Pca2_1 HfO$_2$ (001) slab in vacuum (6 cation layers), [001] polar axis, two-sided HF adsorption, 1 per side per 26 Å² cell, sides defined by the as-cut polarization
functional: PBEsol on r²SCAN+rVV10 geometries
remark: not checked against measurements; the film left that phase as it relaxed, and what it became depends on the search; rough, as the bare film leaves this phase
energy change from the bare film (per HF taken up, negative if favorable): -2.334 eV